First-principles data

compound; symmetry; system; experimental value; method; remark; result
ordered GaP0.5Sb0.5; No. 156; -; -; PBE; -; "a 4.131 Å; cell length c 6.835 Å"
B20 cobalt monosilicide; -; (001) surface, 13.3 Å thick layer; CoSi (P213): work function = 4.87 eV (polycrystal); LDA; -; work function Φ 4.76 eV
ordered Hg0.5Zn0.5Se0.5Te0.5; No. 156; -; -; r2SCAN; -; volume per atom 29.0 Å³/atom
ordered W0.25Mo0.75Se0.25Te1.75; No. 156; P on the Te site (P_Te) (site 5 of 7), on 1 of 28 sublattice sites; -; r²SCAN+rVV10; -; "a 3.505 Å; cell length c 27.97 Å; mean dopant-site bond length (CN = 3) 2.387 Å; relative change in volume per atom -0.789 %"
Si4GeC3; No. 215; -; -; SevenNet-l3i5 (machine-learned potential); -; "arithmetic mean of the Voigt and Reuss shear moduli 74.13 GPa; Young's modulus (Voigt–Reuss–Hill average) 180.4 GPa; mixing enthalpy with respect to F-43m SiGe and F-43m SiC 353.8 meV atom⁻¹; Poisson's ratio (Voigt–Reuss–Hill average) 0.217; empirically estimated Vickers hardness 11.19 GPa; polycrystalline longitudinal elastic wave velocity v_l 7.586 km s⁻¹"
YAuTi2O6; Pmn21; -; -; HSE06; -; computed band gap 2.48 eV
Co3Fe; No. 221; neutral antisite Fe on the Co sublattice (Fe_Co), 32-atom cell, Fe-rich growth conditions; -; PBEsol; -; formation energy E_f 0.19 eV
TiMoC; P3m1; neutral C vacancy, 27-atom cell, from the pure elements; -; PBE; doubtful: it includes the strain energy of another functional's geometry; formation energy E_f 2.15 eV
AuCu5Sn6; No. 164; -; -; PW91; -; N(E) within ~0.4 eV of E_F 0.347 states/eV per atom
NaBiCl4; C2/m; -; -; PET-OMAD-S+D3(BJ) (machine-learned potential); -; "arithmetic mean of the Voigt and Reuss shear moduli 8.88 GPa; Young's modulus (Voigt–Reuss–Hill average) 22.62 GPa; Poisson's ratio (Voigt–Reuss–Hill average) 0.274"
AuTlI4; No. 14; two-dimensional crystal, layer count 1; -; PBE; -; valence band maximum below the vacuum level 5.95 eV
CoAuAl3; No. 156; (11-20) surface, 4.1 Å thick layer; -; LDA; -; N(E) within ~0.2 eV of E_F 0.665 states/eV per atom
α-trisilicon tetranitride; No. 159; neutral N vacancy (V_N) (site 2 of 4), 28-atom cell, Si-rich growth conditions; -; MACE-MPA-0+D3(BJ) (machine-learned potential); -; formation energy E_f 2.72 eV
aluminum(III) oxide; No. 160; (11-20) surface, 6.1 Å thick layer; Al2O3 (phase not stated): electron affinity = 1.92 eV; PBE; -; EA 2.76 eV
SrCu4As2; No. 166; S on the As site (S_As), on 1 of 8 sublattice sites; -; r2SCAN; -; "a 4.138 Å; cell length c 23.70 Å; mean dopant-site bond length (CN = 4) 2.419 Å; relative change in volume per atom -0.609 %"
Ge2N2O; No. 36; (010) surface, 5.8 Å thick layer; -; PBEsol; -; surface energy per unit area 1.61 J/m^2
YAl2N3; No. 164; (10-10) surface, 8.1 Å thick layer; -; SevenNet-l3i5 (machine-learned potential); -; surface energy per unit area 2.25 J/m^2
Zr3Ti2Si3; P63/mcm; neutral Si interstitial, 32-atom cell; -; PBE; -; N(E) within ~0.4 eV of E_F 0.594 states/eV per atom
Ag2AlGaTe4; I-4; -; -; PET-OMAD-S+D3(BJ) (machine-learned potential); -; "aggregate shear-wave velocity V_S 1.653 km s⁻¹; θ_D from the mean sound velocity 180.6 K"
ordered Mg0.5Zn0.5Al2O4; No. 216; F on the O site (F_O) (next to 3 Al and 1 Mg), on 1 of 16 sublattice sites; -; PBEsol; -; "a 8.185 Å; mean dopant-site bond length (CN = 4) 2.096 Å; relative change in volume per atom 3.134 %"
cubic zirconium(IV) carbide; -; -; -; LDA; -; "N(E) within ~0.2 eV of E_F 0.156 states/eV per atom; average Fermi velocity 5.620 10⁵ m/s"
Hg2AsI; R3m; (11-20) surface, 6.7 Å film; -; LDA; -; computed band gap 1.48 eV
Pb3CdTe4; No. 166; -; -; r2SCAN; -; "computed widest band gap in the vicinity of the Fermi level 0.609 eV; computed ε(lowest unoccupied) − ε(highest occupied) 0.609 eV"
Ga2AlP2As; P3m1; -; -; PBE+D3(BJ); doubtful: it includes the strain energy of another functional's geometry; heat of formation -0.41 eV atom⁻¹
CuCrTe2; No. 115; -; -; rev-vdW-DF2; -; heat of formation 0.01 eV atom⁻¹
germanium(II) sulfide; -; two-dimensional crystal; -; TPSS; -; EA 3.24 eV
BaAlSi; No. 187; -; -; revPBE+D3(BJ); -; N(E) within ~0.4 eV of E_F 0.523 states/eV per atom
C11b tungsten silicide; -; neutral W vacancy (V_W), cell size N_atoms = 27; -; PBE; -; "average displacement of first-nearest-neighbor atoms away from the defect site -0.029 Å; maximum atomic displacement in the host lattice 0.043 Å"
CuAl2-type AgIn2; -; neutral antisite In on the Ag sublattice (In_Ag), cell size N_atoms = 24; -; PBE; -; "average displacement of first-nearest-neighbor atoms away from the defect site 0.076 Å; maximum atomic displacement in the host lattice 0.093 Å"
3R graphite (carbon); -; substitutional O dopant (O_C), on 1 of 32 sublattice sites; undoped C (diamond, Fd-3m): band gap = 5.4 eV (300 K); LDA; -; "computed widest band gap in the vicinity of the Fermi level 0.531 eV; computed ε(lowest unoccupied) − ε(highest occupied) 0.329 eV"
ordered Sc2Se0.5TeS1.5; -; two-dimensional crystal; -; r2SCAN; doubtful; EA 4.82 eV
ordered Sn0.25Si0.75C; No. 215; neutral antisite Si on the C sublattice (Si_C), 64-atom cell, chemical potentials of the pure elements; -; SevenNet-l3i5 (machine-learned potential); -; formation energy E_f 1.88 eV